{"compound": "BaMg2P2", "space_group": "I4/mmm", "system": "carriers: holes", "method": "a calculation of masses (PBEsol's bands fitted to HSE06's, with spin-orbit coupling)", "average hole effective mass (HSE06) [m_0]": 0.56, "mh* in the lightest direction (HSE06) [m_0]": 0.33, "largest principal hole effective mass (HSE06) [m_0]": 0.87, "HSE06 hole DOS mass [m_0]": 1.51, "assured DOS mass md* for holes from HSE06 [m_0]": 1.51, "Nv*K* for holes (HSE06)": 4.5}